1. the reaction Cu(P(CH3)3)(Cp)* → Cu(P(CH3)3)* + (Cp)* on Al/Cu-terminated θ-CuAl2(101): r²SCAN+rVV10//rev-vdW-DF2 (remark: this method puts whole depositions too far uphill; a bond is so stretched that an adsorbate may be little more than its pieces) energy of reaction with all species adsorbed separately -1.16 eV
2. amorphous indium gallium zinc oxide with an atomic ratio of In:Ga:Zn = 2:1:2, O atom (bonded to 2 Ga and 2 Zn; 3.45 Å from the defect) at an O vacancy holding two H (charge +2; as one H on metal and a hydroxyl; the missing O was bonded to 2 In and 1 Zn; nearest metals In at 1.8 Å, Zn at 2.5 Å, Zn at 2.7 Å, In at 2.8 Å and Zn at 3.2 Å): LAK on r²SCAN geometries (remark: such values missed their lab check; a learned potential made the glass; the structure isn't a minimum in HSE06; includes a lasting rearrangement of the glass) ¹⁷O C_Q -3.00 MHz
3. sphalerite ZnTe, Pd_Zn center: DD-RSH-CAM r_min(Pd–Te), charge state q = -2 2.57 Å, Pd displacement from the ideal lattice site, charge state -2 0.01 Å
4. (100)-oriented orthorhombic Hf0.5Zr0.5O2 on amorphous SiO2, O vacancy (charge 0; 4.5 Å into the orthorhombic Hf0.5Zr0.5O2 from the interface; nearest its centre are Zr at 2.0 Å, Hf at 2.1 Å and Zr at 2.2 Å) in a stack: PBEsol on HSE06 geometries (remark: atoms' shifts narrowly missed their lab check; one small model of the interface; the alloy is an ordered stand-in) defect-induced ΔEB(O 1s) (initial state, averaged over 2 atoms 2.9 Å from the defect center, lower of 2 distinct values there) 0.00 eV, average initial-state O 1s BE shift due to the defect for the 2 atoms in the higher-valued of 2 groups 2.9 Å from its center 0.09 eV, initial-state shift in the 1s binding energy of one oxygen atom caused by the defect centered 3.1 Å away 0.05 eV, initial-state shift in the 1s binding energy of one oxygen atom caused by the defect centered 3.2 Å away 0.00 eV, initial-state shift in the 4f binding energy of one hafnium atom caused by the defect centered 3.3 Å away -0.02 eV, initial-state shift in the 4f binding energy of one hafnium atom caused by the defect centered 3.4 Å away -0.09 eV
5. rock-salt MgO:Ga with 4 Ga substituting for Mg and 2 Mg vacancies, 16 formula units, most stable ordering found, relaxed to zero stress, space group C2/m, pc axes ordered a ≤ b ≤ c, single domain at 0 K, clamped lattice: DFT (LDA) (remark: the same calculation in r2SCAN+rVV10 missed its lab check; r2SCAN+rVV10 misses the rise in permittivity seen in real (Be,Mg)O films) average static dielectric constant 13.9, static relative permittivity along the a axis 10.4, static dielectric tensor component εbb 10.8, εc(0) 20.6
6. bare tetragonal SrTiO3(001), SrO-ended, ordered monolayer of the sulfonic acid C6H6O3S (R-SO3H → RSO3* + H*, R = phenyl, H* on a surface anion): optB88-vdW on rev-vdW-DF2 geometries (remark: this kind of calculation missed its lab check; at one density or more, includes a rearrangement of the surface) SAM packing density with the lowest energy per adsorbate (2.2 vs 3.3 vs 4.95) 2.20 molecules/nm²
7. CH on the Al/Co-terminated (110) surface of CoAl at an initial CO coverage of 4.4 nm⁻², slab area 0.91 × 10⁻¹⁴ cm² per cell: optB88-vdW//rev-vdW-DF2 (remark: the same calculation in rev-vdW-DF2 missed its lab check on clean surfaces) formation energy ΔEf with respect to gaseous CH4 and H2 1.16 eV, shift in adsorption energy vs. the clean surface (positive if weaker) 0.23 eV
8. α-Al2O3 [R-3c, rhombohedral], N_O-Zr_Al pair, charge 0, atom: Zr with 1 N at 1.91 Å and 5 O at 2.01 to 2.24 Å, part of the defect: DFT-r2SCAN QTAIM atomic charge of Zr in the ground state 2.51 e
9. reaction Ir(acac)(CO)2* + O* → Ir(CO)2* + CH3C(O)2CHC(CH3)O* on Ir(111) precovered with 5.0 O per nm², 1.61 nm² cell, acac: acetylacetonate: optB88-vdW//rev-vdW-DF2 (remark: the same calculation in rev-vdW-DF2 missed its lab check on clean surfaces' barriers; the barrier may be too high, as the path starts above the reactants' lowest state; only an estimate, as no saddle converged) E_act vs. separately adsorbed reactants 1.89 eV
10. monoclinic (P21/c) ZrO2 with Y on 12.5% of the cation sites and compensating vacancies on 3.12% of the O sites, clamped to the polar phase's (001) plane at -2% biaxial strain, in its own lowest orientation, one quasi-random Zr28Y4O62 cell: r²SCAN+rVV10 (remark: not checked against measurements; a more distorted form of the stress-free polar phase is lower) energy relative to the polar o-phase (Pca2_1) film -18.9 meV per formula unit
11. surface reaction Al(CH3)2Cl(ads) → Al(CH3)2(ads) + Cl(ads) on Al3Sc(111) (Al/Sc termination, Al precoverage 16.4 nm⁻²), slab area 1.16 × 10⁻¹⁴ cm² per cell: harmonic transition-state theory on RPBE//rev-vdW-DF2 (remark: the surface itself rearranges; may be too fast, as any rise to the separated fragments isn't counted) log10 of the probability of reaction per surface impingement from the gas at 300 °C -2.1
12. F⁻-induced Si–Ge bond scission in the SiGe model cluster Si(OH)3-Ge(SiH3)3 in water, 3 added explicit waters, c(etchant) = 1 mol/L, along the associative path: ωB97M-V/C-PCM//B3LYP-D4 (remark: this method missed its lab check; ωB97M-V's barriers for Ge and SiGe are far above those from measured etch rates) Gibbs free energy barrier at 25 °C (largest rise from the reactants or any preceding minimum) 39.4 kJ/mol, log10(k_Eyring/s⁻¹) per bond at 25 °C with 1 mol/L etchant 5.9
13. SiCl4* → SiCl3* + Cl* step on Co/Si-terminated CoSi(100) carrying 1.3 preadsorbed N,N'-diisopropylacetamidinate (iPr-amd) ligands per nm², 1.56 nm² cell, iPr-amd: N,N'-diisopropylacetamidinate: rev-vdW-DF2 (remark: this method missed its lab check on clean surfaces' barriers; any barrier to entering the layer is left out; DFT didn't follow the whole path) saddle-point energy with respect to the gaseous reactant 0.01 eV
14. gaseous MoOCl(OEt), name: chloro(ethoxo)oxomolybdenum: binary-encounter-Bethe (BEB) theory on G0W0 levels//ωB97X-D3(BJ) (remark: not checked against measurements) total electron-impact ionization cross section Q_ion(10 eV) 0.144 Å², total electron-impact ionization cross section Q_ion(12 eV) 0.553 Å², total electron-impact ionization cross section Q_ion(15 eV) 2.34 Å², total electron-impact ionization cross section Q_ion(20 eV) 6.09 Å², total electron-impact ionization cross section Q_ion(30 eV) 11.4 Å², total electron-impact ionization cross section Q_ion(50 eV) 16.0 Å²
15. SiCl3F(ads) → SiCl2F(ads) + Cl(ads) on NiSi(010) (Ni/Si termination, b < a < c): rev-vdW-DF2 stretched Si-Cl bond length in the TS geometry (bond breaking) 2.14 Å, TS imaginary mode frequency with a frozen slab (absolute value) 101 1/cm, transition-state net Bader charge of the adsorbate -0.23 e, ZPVE correction to the forward barrier height -0.02 eV
16. Si vacancy near the SiO2/Si(111) interface, 7.8 Å into the Si from interface 2, at a site bonded to 4 Si: DFT-HSE06 (remark: one site in one model) total spin moment in charge state -1 1 Bohr magnetons, shortest Si-Si distance across the vacancy in charge state -1 2.71 Å, peak single-atom spin from Hirshfeld population analysis, on Si, in the -1 charge state 0.23 Bohr magnetons